- monoclinic In2Al2S5O (space group C2, no. 5): PBEsol hole effective mass (harmonic mean over directions) 1.111 mₑ, E_mix (ref. InAlO3 and InAlS3, both R32) 77.46 meV/atom